Computed values

wurtzite AlN [P63mc], Mn on Al's site, charge -1, spin 5/2, about C3v symmetry, nucleus: Al with 4 N at 1.89 Å, 4.99 Å from the atom with the most spin / PBEsol on HSE06 geometries / e²qQ/h of ²⁷Al 0.57 MHz / N↑ − N↓ in the atom's Voronoi cell 0.004 electrons